Task: estimate the SevenNet-l3i5 (machine-learned potential) result for HfGeO4 (P-4m2).
Answer: min. optical phonon freq. at Γ (imag. as negative) -79.59 cm^-1

Task: estimate the PET-OMat-S (machine-learned potential) result for Ga2Al2N3Sb (P3m1, no. 156).
Answer: min. optical phonon freq. at Γ (imag. as negative) 43.35 cm^-1

Task: estimate the rev-vdW-DF2 result for GeS (R3m) (-3% biaxial strain in the (0001) plane, other dimensions held).
Answer: min. optical phonon freq. at Γ (imag. as negative) 139.7 cm^-1

Task: estimate the PET-MAD-S 1.6+D3(BJ) (machine-learned potential) result for ordered AlSe0.875S0.125 (P3m1, no. 156).
Answer: min. optical phonon freq. at Γ (imag. as negative) 17.28 cm^-1

Task: estimate the GFN1-xTB (tight binding) result for ordered Si0.5Ge0.25Sn0.25 (P3m1, no. 156) (under uniaxial strain of -2.25% in the [1-100] direction).
Answer: min. optical phonon freq. at Γ (imag. as negative) 48.70 cm^-1

Task: estimate the PET-OMAD-S (machine-learned potential) result for rock-salt lithium chloride (Fm-3m, no. 225) ((110)-plane biaxial strain: -2%).
Answer: min. optical phonon freq. at Γ (imag. as negative) 200.2 cm^-1

Task: estimate the PBE+D3(BJ) result for 4H-zinc sulfide (P63mc, no. 186) ((0001)-plane biaxial strain: -1.5%).
Answer: min. optical phonon freq. at Γ (imag. as negative) 62.47 cm^-1

Task: estimate the DFT (PBE) result for hcp yttrium (+2.4% biaxial strain parallel to (0001), zero out-of-plane strain).
Answer: min. optical phonon freq. at Γ (imag. as negative) 89.79 cm^-1

Task: estimate the DFT (PBEsol) result for IrAl2 (Fm-3m, no. 225).
Answer: min. optical phonon freq. at Γ (imag. as negative) 247.1 cm^-1

Q: What does PET-OMat-S (machine-learned potential) give for Ta2MoHg (Fm-3m) (at 8 GPa)?
A: The min. optical phonon freq. at Γ (imag. as negative) is 114.7 cm^-1.

Task: estimate the AM05 result for SnFCl (P4/nmm, no. 129).
Answer: min. optical phonon freq. at Γ (imag. as negative) 34.13 cm^-1

Q: What does DFT (PBEsol) give for Al3PAsSb (Cm, no. 8) (keeping the Ga3PAsSb lattice)?
A: The min. optical phonon freq. at Γ (imag. as negative) is 71.42 cm^-1.

Q: What does PET-MAD-S 1.6 (machine-learned potential) give for tantalum tetratelluride (P4/mcc, no. 124) ((001)-plane biaxial strain: -2.4%)?
A: The min. optical phonon freq. at Γ (imag. as negative) is 53.62 cm^-1.

Q: What does PET-OMat-S (machine-learned potential) give for anatase titanium dioxide (I41/amd, no. 141) (+2% biaxial strain parallel to (001), zero out-of-plane strain)?
A: The min. optical phonon freq. at Γ (imag. as negative) is -54.61 cm^-1.

Task: estimate the PET-OMAD-S+D3(BJ) (machine-learned potential) result for chalcopyrite CuGaSe2 (I-42d) (+1% uniaxial strain along [001]).
Answer: min. optical phonon freq. at Γ (imag. as negative) 54.51 cm^-1

Q: What does rev-vdW-DF2 give for MoReS2Te2 (P-6m2, no. 187)?
A: The min. optical phonon freq. at Γ (imag. as negative) is 24.87 cm^-1.

Q: What does DFT (PBEsol) give for wurtzite boron arsenide ((0001)-plane biaxial strain: +1.2%)?
A: The min. optical phonon freq. at Γ (imag. as negative) is 129.5 cm^-1 and the average ε∞ is 9.789.

Q: What does PBE+D3(BJ) give for zirconium tetrachloride (P2/c, no. 13) (under uniaxial strain of -2% in the [100] direction)?
A: The min. optical phonon freq. at Γ (imag. as negative) is 48.28 cm^-1, the average ε∞ is 3.398 and the static refractive index n(0) averaged over directions is 1.843.

Q: What does MACE-MPA-0 (machine-learned potential) give for ordered Hf0.6Zr0.4N (I4/mmm, no. 139)?
A: The min. optical phonon freq. at Γ (imag. as negative) is 73.75 cm^-1.

Q: What does DFT (PBE) give for ordered Ga0.5Al0.5Sb (P-4m2, no. 115)?
A: The min. optical phonon freq. at Γ (imag. as negative) is 58.97 cm^-1.

Task: estimate the PET-MAD-S 1.6 (machine-learned potential) result for ordered Hg0.5Zn0.5S0.5Se0.5 (P3m1, no. 156).
Answer: min. optical phonon freq. at Γ (imag. as negative) 18.01 cm^-1

Measurements on ZrO2 (tetragonal, P42/nmc) find a refractive index of 2.05 (film, visible region, approximate). Measurements on unstrained ZrO2 (tetragonal, P42/nmc) find an electronic permittivity of 4.9 (orientation average).
Q: What does DFT (PBEsol) give for zirconia (P42/nmc, no. 137) (under uniaxial strain of +2% in the [110] direction)?
A: The min. optical phonon freq. at Γ (imag. as negative) is 93.12 cm^-1, the average ε∞ is 5.608 and the static refractive index n(0) averaged over directions is 2.368.

Q: What does PET-OMat-S (machine-learned potential) give for PbCaVO4 (I4mm)?
A: The min. optical phonon freq. at Γ (imag. as negative) is 33.91 cm^-1.

Q: What does r2SCAN meta-GGA give for zinc metatitanate (Pna21, no. 33)?
A: The min. optical phonon freq. at Γ (imag. as negative) is 90.41 cm^-1.